First-principles data

## Mg2Zn3CdO6 (space group P1)
LDA results
remark: doubtful: it includes the strain energy of another functional's geometry
energy of mixing ΔE$_{mix}$ (reference states: MgZn$_{2}$O$_{3}$ and MgCd$_{2}$O$_{3}$, both in space group Cc): 10.53 meV atom⁻¹

## Mg$_{2}$ZnCd$_{3}$O$_{6}$ (space group P1)
WC results
energy of mixing ΔE$_{mix}$ (reference states: MgZn$_{2}$O$_{3}$ and MgCd$_{2}$O$_{3}$, both in space group Cc): 11.31 meV atom⁻¹